Calculated properties

| crystal | case | method | remark | result |
|---|---|---|---|---|
| disordered RuO₂ adlayer on Ru(0001) with surface OH coverage of 3.8 per nm² (model of native RuOx on Ru) | reaction OH* + BuPO3H2 → O2P(OH)Bu* + H2O (BuPO3H2 = butylphosphonic acid), A = 1.57 nm² per cell | r2SCAN+rVV10 | not checked against measurements; one patch of a glass that a learned potential made; the path is probably at a poor site | reaction energy from the separated reactants to the adsorbed products -1.99 eV; reaction energy to the fully separated products, referenced to the separated reactants -0.72 eV; desorption energy of the gaseous by-product 1.27 eV |
| dissociation of adsorbed MoH₂ into adsorbed MoH and H on Mo(321) | - | r2SCAN+rVV10//rev-vdW-DF2 | the same calculation in rev-vdW-DF2 missed its lab check | activation energy from the adsorbed reactant 0.21 eV |
| gas-phase reaction Sc(dmae)3 → Sc(dmae)2 + dmae | dmae: 2-dimethylaminoethoxo | ωB97M(2)//PBE0-D3(BJ) | not checked against measurements; the functionals disagree widely | enthalpy of bond dissociation at 298 K 536.3 kJ mol⁻¹ |
| wurtzite ZnO with 25% Li and 25% In on the cation sublattice | σ = 0, monodomain, single SQS configuration, Zn₂₄Li₁₂In₁₂O₄₈ | DFT (LDA) | not checked against measurements; the gap is narrow, which makes responses unsure | piezoelectric coefficient e33 1.79 C m⁻²; piezoelectric coefficient e31 -0.76 C m⁻²; piezoelectric coefficient e15 -0.55 C m⁻²; thin-film piezoelectric stress constant e31,f (clamped) -2.12 C m⁻² |
| gaseous Ba(OH)2⁻ | doublet, anion of: dihydroxobarium | ωB97X-D3(BJ) | - | distance from central Ba to ligand O 2.316 angstrom; O-Ba-O bond angle 118 deg |
| amorphous In-Ga-Zn oxide (In:Ga:Zn = 3:1:2) | In atom (bonded to 5 O at 2.07 to 2.28 Å), defect-free, quenched sample 1 | LAK on r2SCAN geometries | such values missed their lab check, which had only other elements; a learned potential made the glass | C_Q (e²qQ/h) of ¹¹⁵In 94 MHz |
| Si(100)-(2×1) with every dimer capped by one OH and one H, the OH groups aligned on one side of the row | F atom (bonded to Si of the surface) of reacted NF3 (split into N (on Si) and 3 × F (on Si)), surface coverage 0.85 nm⁻² | r2SCAN on r2SCAN+rVV10 geometries | other products may be lower | Bader effective charge of fluorine in the ground state -0.85 e; Bader charge on core-ionised F, counting the hole's positive charge -0.04 e; ΔN_Bader of the adsorbate (core-hole state minus ground state, overestimates charge transfer) 0.20 |
| bare W(110) | (cyclopentadienyl)tris(dimethylamido)hafnium adsorbed on a full inhibitor layer of butyl(dimethylamino)dimethylsilane (bound by SiMe2(nBu)(NMe2) → SiC8H20N* + ½ H2; 2.0 per nm²), 1.48 nm² cell | r2SCAN+rVV10 | - | min. d(H···H) between adsorbate and inhibitor 2.19 angstrom; precursor Hf height above the top non-hydrogen atom of the undisturbed layer 0.1 angstrom; sum of the Bader net atomic charges over the adsorbed molecule 0.02 e |